Calculated properties

DFT-r2SCAN predicts that PdFeS2 in #187 has an elastic tensor component C12 of 49.24 GPa, an elastic tensor component C13 of 57.25 GPa, an elastic tensor component C33 of 388.6 GPa, an elastic tensor component C44 of 26.84 GPa, a highest spin magnetic moment among all atomic sites of 2.581 Bohr magnetons and a ν (Hill average) of 0.306.
In the lab, unstrained FeRh (CsCl type, Pm-3m) shows an ordered moment of 3.2 μB (for Fe, ferromagnetic phase, above transition, neutron diffraction). DFT (LDA) gives B2 FeRh in #221 (lattice fixed to that of RhGa) an elastic tensor component C12 of 165.2 GPa, an elastic tensor component C44 of 107.1 GPa, a highest spin magnetic moment among all atomic sites of 3.041 Bohr magnetons, a ν (Hill average) of 0.332, a polycrystalline longitudinal elastic wave velocity vl of 5.379 km/s and a transverse sound velocity vt of the polycrystalline aggregate of 2.699 km/s.
DFT-PBEsol predicts that SnCe2LaO in #123 has an elastic tensor component C12 of 47.16 GPa, an elastic tensor component C13 of 43.29 GPa, an elastic tensor component C33 of 146.6 GPa, an elastic tensor component C44 of 37.83 GPa, a ν (Hill average) of 0.262 and a polycrystalline longitudinal elastic wave velocity vl of 4.229 km/s.
BEEF-vdW gives MgCoV2 in #216 an elastic tensor component C12 of 91.24 GPa, an elastic tensor component C44 of 48.34 GPa, a highest spin magnetic moment among all atomic sites of 1.991 Bohr magnetons, a ν (Hill average) of 0.325, a polycrystalline longitudinal elastic wave velocity vl of 5.946 km/s and a transverse sound velocity vt of the polycrystalline aggregate of 3.030 km/s.
DFT-PBEsol gives GaCo3 in #225 an elastic tensor component C12 of 196.8 GPa, an elastic tensor component C44 of 134.9 GPa, a highest spin magnetic moment among all atomic sites of 1.766 Bohr magnetons, a ν (Hill average) of 0.354, a polycrystalline longitudinal elastic wave velocity vl of 5.726 km/s and a transverse sound velocity vt of the polycrystalline aggregate of 2.723 km/s.
DFT (LDA) predicts that GaCo2Fe in #123 has an elastic tensor component C12 of 112.4 GPa, an elastic tensor component C13 of 207.6 GPa, an elastic tensor component C33 of 252.9 GPa, an elastic tensor component C44 of 152.1 GPa, a highest spin magnetic moment among all atomic sites of 2.647 Bohr magnetons and an element-resolved orbital moment for the most magnetic element of 0.058 Bohr magnetons.
DFT-PBEsol gives AlCoRuV in #99 an elastic tensor component C12 of 177.5 GPa, an elastic tensor component C13 of 154.0 GPa, an elastic tensor component C33 of 361.6 GPa, an elastic tensor component C44 of 115.3 GPa, a highest spin magnetic moment among all atomic sites of 0.665 Bohr magnetons and a ν (Hill average) of 0.289.
DFT-PBEsol gives RhFeMnGe in #216 an elastic tensor component C12 of 189.2 GPa, an elastic tensor component C44 of 120.7 GPa, a highest spin magnetic moment among all atomic sites of 2.983 Bohr magnetons, a MCA energy (positive for easy-axis anisotropy) of 0.000 meV/atom, a K_MCA (> 0 for an easy axis) of 0.000 MJ/m³ and an element-resolved orbital moment for the most magnetic element of 0.027 Bohr magnetons.